{"compound": "TiNi12Zn3", "space_group": "Im-3m", "method": "r2SCAN", "shear modulus [GPa]": 90, "Young's modulus E [GPa]": 233}
{"compound": "Tm2YSiO5N", "space_group": "Cc", "method": "r2SCAN", "shear modulus [GPa]": 69, "Young's modulus E [GPa]": 180}